Calculated properties

CsC2O2 (space group #12), +2.4% [010] uniaxial strain
functional: r2SCAN
energy relative to the unstrained cell: 0.887 meV/atom
uniaxial stress, positive in tension: 0.653 GPa

VS2 (space group #166), (0001)-plane biaxial strain: +1.6%
functional: LDA
remark: doubtful
energy relative to the unstrained cell: 5.633 meV/atom
mean in-plane stress, positive in tension: 3.243 GPa

Ga3AlN4 (space group R3m), +1.6% uniaxial strain along [11-20], other dimensions held
functional: PBEsol
energy relative to the unstrained cell: 3.217 meV/atom
uniaxial stress, positive in tension: 5.705 GPa

MgZrIrIn (space group #216), -3% [110] uniaxial strain
functional: r2SCAN
energy relative to the unstrained cell: 7.083 meV/atom
uniaxial stress, positive in tension: -4.107 GPa

FePd2Cu (space group #123), uniaxially strained by +1.5% along [001], zero transverse strain
functional: EAM (force field)
energy relative to the unstrained cell: 1.698 meV/atom
uniaxial stress, positive in tension: 2.695 GPa

BeLiVO4 (space group #82), (100)-plane biaxial strain: +0.75%
functional: PBEsol
energy relative to the unstrained cell: 0.461 meV/atom
mean in-plane stress, positive in tension: 0.888 GPa

BeCd2O3 (space group #44), (001)-plane biaxial strain: -2.4%
functional: MACE-MPA-0+D3(BJ) (machine-learned potential)
energy relative to the unstrained cell: 5.507 meV/atom
mean in-plane stress, positive in tension: -3.034 GPa

ZnMoN2 (space group #194), (0001)-plane biaxial strain: +1%
functional: PBEsol
energy relative to the unstrained cell: 3.358 meV/atom
mean in-plane stress, positive in tension: 6.324 GPa

GeAsSe (space group #52), (001)-plane biaxial strain: -3%
functional: PET-MAD-S 1.6+D3(BJ) (machine-learned potential)
energy relative to the unstrained cell: 13.88 meV/atom
mean in-plane stress, positive in tension: -3.006 GPa

Ag2CdGeSe3Te (space group #8), +1.6% biaxial (010) strain at constant perpendicular cell length
functional: vdW-DF2
energy relative to the unstrained cell: 3.882 meV/atom
mean in-plane stress, positive in tension: 1.202 GPa

CdZn3S3Te (space group #156), uniaxially strained by +1.5% along [1-100], zero transverse strain
functional: PET-MAD-S 1.6 (machine-learned potential)
energy relative to the unstrained cell: 1.463 meV/atom
uniaxial stress, positive in tension: 1.358 GPa

LaLiSTe (space group R-3m), +1.5% biaxial strain in the (10-10) plane
functional: BEEF-vdW
energy relative to the unstrained cell: 2.309 meV/atom
mean in-plane stress, positive in tension: 0.882 GPa

SiSn (space group #187), (0001)-plane biaxial strain: +1%
functional: WC
energy relative to the unstrained cell: 2.377 meV/atom
mean in-plane stress, positive in tension: 1.373 GPa

Ca2Co2BSi (space group #71), (100)-plane biaxial strain: -1%
functional: PET-OMAD-S (machine-learned potential)
energy relative to the unstrained cell: 1.413 meV/atom
mean in-plane stress, positive in tension: -1.300 GPa

ZrNiGe half-Heusler, (001)-plane biaxial strain: +1.5%
functional: r2SCAN
energy relative to the unstrained cell: 6.579 meV/atom
mean in-plane stress, positive in tension: 4.202 GPa

In2AlAsSb2 (space group P3m1), +2% biaxial strain in the (0001) plane
functional: LDA
energy relative to the unstrained cell: 7.149 meV/atom
mean in-plane stress, positive in tension: 2.016 GPa